Calculated properties

initially bare Si(100), with buckled dimers (p(2×2)), then modified (added Cl: 13.5 per nm²), recoil ejection of Cl from the surface, kick along the outward normal to the Cl atom, which has 1 Cl-Si bond to the surface and is outermost, 1.18 nm² cell at 0 K by r2SCAN molecular dynamics (remark: not checked against measurements) => estimated outward kinetic energy of the ejected Cl atom after a recoil of 5.748 eV 0.08 eV, estimated outward kinetic energy of the ejected Cl atom after a recoil of 6.39 eV 1.03 eV